Simulation summary

## Pca2₁ HfO2 with 6.25% Ti on the cation sites, +2% biaxially strained (111) film, disorder represented by a single Hf30Ti2O64 SQS, concerted polarization flip via Pbcm as the oxygens pass between cations from one side of their plane to the other
HSE06 on r²SCAN+rVV10 geometries results
theoretical electronic band gap (at the transition state): 4.59 eV

## anatase TiO2 with 4 Si for Ti in 8 formula units, one quasi-random cell, stress-free, space group P2221
DFT (PBEsol) results
remark: not checked against measurements
theoretical electronic band gap: 1.80 eV

## polar orthorhombic (Pca21) HfO2 with Cd on 3.12% of the cation sites and compensating vacancies on 1.56% of the O sites, all stresses relaxed to zero, one SQS model Hf31CdO63, homogeneous (not domain-wall) switching with polar and spacer layers swapped
HSE06 on r²SCAN+rVV10 geometries results
remark: another path to the same state is lower
theoretical electronic band gap (at the transition state): 4.77 eV

## Mg/Si co-doped zinc-blende AlN (4.17% Mg and 4.17% Si, as fractions of cation sites), cell and ions relaxed to zero stress, single Al44Mg2Si2N48 SQS cell
HSE06 on r²SCAN+rVV10 geometries results
remark: this method missed its lab check
theoretical electronic band gap (counting any defect levels): 3.57 eV

## polar orthorhombic (Pca21) ZrO2 with Ba on 3.12% of the cation sites and compensating vacancies on 1.56% of the O sites, in-plane cell vectors of the polar phase's (001) plane scaled by +1% biaxial strain, own orientation of lowest energy, one special quasi-random Zr31BaO63 cell
DFT (PBEsol) results
remark: not checked against measurements
theoretical electronic band gap (counting any defect levels): 3.70 eV

## polar orthorhombic ZrO2 (space group Pca2₁), film orientation (111), biaxial strain ε = -2%
HSE06 on r²SCAN+rVV10 geometries results
remark: not checked against measurements
theoretical electronic band gap: 5.56 eV

## polar orthorhombic (Pca21) ZrO2 with Zn on 3.12% of the cation sites and compensating vacancies on 1.56% of the O sites, stress-free, one quasi-random Zr31ZnO63 cell
DFT (PBEsol) results
remark: not checked against measurements
theoretical electronic band gap (counting any defect levels): 3.47 eV

## Lu/Ta co-substituted ZrO2 (monoclinic, P21/c) with cation fractions of 3.12% and 3.12%, respectively, cell and ions relaxed to zero stress, single Zr30LuTaO64 SQS cell
hybrid DFT (HSE06) results
remark: not checked against measurements
theoretical electronic band gap (counting any defect levels): 5.16 eV